Task: estimate the r2SCAN result for Ti5Rh4Cu (P4/mmm).
Answer: orbital-resolved DOS at E_F for Ti 3d (eV⁻¹ per Ti atom) 1.15, orbital-resolved DOS at E_F for Rh 4d (eV⁻¹ per Rh atom) 0.76 and orbital-resolved DOS at E_F for Cu 3d (eV⁻¹ per Cu atom) 0.092

Task: estimate the r2SCAN result for Sc6NiRu5 (Immm).
Answer: orbital-resolved DOS at E_F for Sc 3d (eV⁻¹ per Sc atom) 0.43, orbital-resolved DOS at E_F for Ni 3d (eV⁻¹ per Ni atom) 0.29 and orbital-resolved DOS at E_F for Ru 4d (eV⁻¹ per Ru atom) 0.38

Task: estimate the r2SCAN result for Ca2MgAu2 (C2/m).
Answer: orbital-resolved DOS at E_F for Ca 3d (eV⁻¹ per Ca atom) 0.47 and orbital-resolved DOS at E_F for Au 5d (eV⁻¹ per Au atom) 0.040

Q: What does r2SCAN give for TiNbZn (P4/nmm)?
A: The orbital-resolved DOS at E_F for Ti 3d (eV⁻¹ per Ti atom) is 0.97, the orbital-resolved DOS at E_F for Nb 4d (eV⁻¹ per Nb atom) is 0.69 and the orbital-resolved DOS at E_F for Zn 3d (eV⁻¹ per Zn atom) is 0.009.